DFT results

[PBEsol] C2NbTa (P-1): calculated band gap = 0.00 eV
[r2SCAN] In4NPSb2 (R3m), under 1 GPa pressure: lattice constant a = 4.206 Å, lattice constant c = 42.27 Å, density = 5.752 g/cm³, mean distance to the nearest neighbour = 2.497 Å, mean distance from the In site to its first shell of neighbours = 2.602 Å
[PET-MAD-S 1.6 (machine-learned potential)] WC-type NNb (P-6m2), +1% biaxial strain parallel to (0001) (remark: without LO-TO splitting): highest zone-center phonon = 505 cm⁻¹
[PBEsol] Pb2SeTe (P4/mmm): lattice constant a = 4.446 Å, lattice constant c = 6.287 Å, density = 8.299 g/cm³, mean distance to the nearest neighbour = 3.143 Å
[r2SCAN] RbSr3AsSe2 (P4/mmm), -3% biaxial strain in the (001) plane: calculated band gap = 0.00 eV
[PBE] Cl2Mg, nanosheet: electron affinity = 2.94 eV
[r2SCAN] AlCo2Mo (P4/mmm) (remark: doubtful: it relaxed to a cell whose proportions differ from the given one's by over 8%): elastic constant C12 = 81.57 GPa, elastic constant C13 = 162.7 GPa, elastic constant C33 = 304.3 GPa, elastic constant C44 = 120.2 GPa, largest spin moment on one atom = 1.360 μB, Poisson's ratio (Hill average) = 0.290
[HSE06@PBE] GaIn3Se4 (Pm), -2.4% [100] uniaxial strain: calculated smallest direct gap = 1.113 eV